First-principles data

InSbS (P21/m)
functional: r²SCAN
mean distance between the antimony site and the 3 closest atoms: 2.839 angstrom

ZnSrSb (C2/m, monoclinic)
functional: HSE06
mean distance between the antimony site and the 3 closest atoms: 2.861 angstrom